First-principles data

formula	case	method	remark	Bader charge of the reacting Si atom at the transition state [e]	Bader charge of the reacting F atom at the transition state [e]
amorphous SiO2 with 4.1 OH per nm²	etch step (*O)2SiF2 + HF(g) → (*O)SiF3 + *OH (HF breaking the Si-O back bond, with a neighbouring group of the surface as the proton's relay; once the site has reacted with 1 HF), at a site where one Si atom starts bonded to F at 1.57, F at 1.57, O at 1.61, O at 1.61 Å, 1.45 nm² cell	r²SCAN+rVV10	one patch of a glass that a learned potential made; one site of one small amorphous model; the surface is metastable, as it has a lower form	3.38	-0.88